Computed values

## orthorhombic ZnSnN2 in Pna21
SevenNet-0+D3(BJ) (machine-learned potential) results
energy of formation: -0.10 eV/atom

## orthorhombic PbHgSe2 in Amm2, 4 GPa
vdW-DF3-opt2 results
density of states within about 0.2 eV of the Fermi level: 0.325 states/eV per atom
mean Fermi velocity: 4.574 10⁵ m/s

## tetragonal BaTiO3 in P4mm
PBEsol results
onset of strong absorption (10 per μm): 2.723 eV
reflectance at 589 nm: 23.43 %
refractive index at 589 nm: 2.877
extinction coefficient at 589 nm: 0.019
refractive index at 193 nm: 2.185
extinction coefficient at 193 nm: 0.730
lab value: refractive index = 2.4 (average)

## Pb2HfSnO6 in P4/mmm
PBEsol results
median energy of the optical transitions: 5.861 eV

## Ti2WMoC4 in C2/m
LDA results
density of states within about 0.2 eV of the Fermi level: 0.335 states/eV per atom

## EuIn2 in Imma
PBEsol+U results
density of states within about 0.4 eV of the Fermi level: 0.460 states/eV per atom
spin polarisation near the Fermi level: 20.60 %
largest spin moment on one atom: 6.768 μB

## rhombohedral ordered In0.4Ga0.6As0.4Sb0.6 in R3m
LDA results
calculated band gap: 0.00 eV

## tetragonal Rb2ZnSnTe4 in I-42m, uniaxial strain ∥ [001]: -1.5%
HSE06 results
calculated band gap: 1.58 eV

## Ta6InBi in Pm-3
AM05 results
density of states within about 0.2 eV of the Fermi level: 1.218 states/eV per atom

## trigonal ordered Si0.5Ge0.5C in P3m1, 8 GPa
HSE06 results
lattice constant a: 3.109 Å
lattice constant c: 20.38 Å
density: 4.855 g/cm³
mean distance to the nearest neighbour: 1.891 Å
shortest distance from Si to its first shell of neighbours: 1.863 Å
longest distance from Si to its first shell of neighbours: 1.895 Å

## rhombohedral In2Ga3Al2P7 in R3m
r2SCAN results
lattice constant a: 3.947 Å
lattice constant c: 67.90 Å
density: 3.858 g/cm³
mean distance to the nearest neighbour: 2.383 Å
shortest distance from Ga to its first shell of neighbours: 2.349 Å
longest distance from Ga to its first shell of neighbours: 2.403 Å

## tetragonal AuAg in I41/amd, initially I41/amd
RPA@r²SCAN results
energy of formation: -0.06 eV/atom
lab value: Ag0.5Au0.5 (alloy, Fm-3m): formation enthalpy = -0.95 kcal/mol (solid solution)

## C4H8N10O8 in P-1, +1.6% biaxial strain in the (010) plane
LDA results
remark: doubtful
mean electron mass: 4.49 m_e

## trigonal LuCuCdAs2 in P3m1
r2SCAN results
calculated band gap: 0.19 eV

## orthorhombic BaCa2Zn11 in Immm
HSE06 results
density of states within about 0.4 eV of the Fermi level: 0.300 states/eV per atom

## monoclinic La2ScInO6 in C2/m
AM05 results
calculated smallest direct gap: 4.376 eV

## monoclinic WHfTe4 in Cm
HSE06 results
density of states within about 0.2 eV of the Fermi level: 0.481 states/eV per atom

## monoclinic Co2Ni2AgAl5 in P2/m, 2 GPa
r2SCAN results
density of states within about 0.2 eV of the Fermi level: 0.463 states/eV per atom

## monoclinic Mg8Pt4Pd2ZnAu in P2/m
PBEsol results
energy of formation: -0.67 eV/atom

## rhombohedral Pb2Zn3Se5 in R3m, 3 GPa
PBEsol results
mean electron mass: 0.64 m_e

## rhombohedral ordered Ca0.5Sr0.5S0.5Te0.5 in R3m
MS1 results
volume: 30.5 Å³/atom

## cubic FeGa in Pm-3m
rev-vdW-DF2 results
energy of formation: -0.10 eV/atom

## tetragonal Pt5NiSnSi2 in I-4m2
BEEF-vdW results
volume: 16.9 Å³/atom

## L12 Fe3Ga, uniaxial strain ∥ [111]: +0.75%
LDA results
net moment: 1.62 μB/atom

## rhombohedral CuCAsS in R3m
PET-OMat-S (machine-learned potential) results
remark: without LO-TO splitting
top optical phonon: 1259 cm-1

## rhombohedral V9W4 in R-3m
r2SCAN results
density of states within about 0.4 eV of the Fermi level: 0.700 states/eV per atom
spin polarisation near the Fermi level: 6.44 %
largest spin moment on one atom: 0.541 μB

## orthorhombic Ta3B4 in Immm, uniaxial strain ∥ [001]: +1.5%
r2SCAN results
density of states within about 0.2 eV of the Fermi level: 0.249 states/eV per atom
energy relative to the unstrained cell: 3.582 meV/atom
uniaxial stress, positive in tension: 7.286 GPa

## KVCl6 in F-43m, -1% uniaxial strain along [111]
rSCAN results
calculated band gap: 1.02 eV

## Ga5AlN3As3 in P3m1, +1.2% biaxial strain in the (0001) plane
r2SCAN results
density of states within about 0.4 eV of the Fermi level: 0.090 states/eV per atom
energy relative to the unstrained cell: 3.112 meV/atom
mean in-plane stress, positive in tension: 2.541 GPa

## monoclinic AsSb in C2/m
LDA (VWN) results
density of states within about 0.2 eV of the Fermi level: 0.085 states/eV per atom

## monoclinic Ba4Mo2SO7 in C2/m
r²SCAN+rVV10 results
energy of formation: -2.49 eV/atom

## monoclinic Y2SSe2 in C2/m
CAM-B3LYP results
calculated band gap: 4.96 eV